First-principles data

Intact adsorbed HCOOH on F-covered anatase TiO2(101) surface with 5.2 nm⁻² terminal and 5.2 nm⁻² bridging F (adsorption density 0.86 nm⁻²) was studied in r2SCAN on r2SCAN+rVV10 geometries, where its change in vacuum level on adsorption (after minus before) equals -0.72 eV.
Within DFT (LDA), a SnS2-supported SnSSe layer (S-Sn-Se bottom to top) in AbC BcA registry (anion positions in capital letters, lowest plane first, strained to remove the lattice mismatch) (remark: not checked against measurements) is found to have an E − E(AbC AbC) of 28.69 meV per unit cell, a perpendicular distance between facing atomic planes of neighbouring layers of 2.886 Å, a Δφ (electrostatic potential in vacuum, above minus below) of 294.1 mV, a frequency of the shearing vibration between rigid layers of 16.6 cm^-1 and a layer-breathing mode (LBM) frequency for rigid layers of 31.1 cm^-1.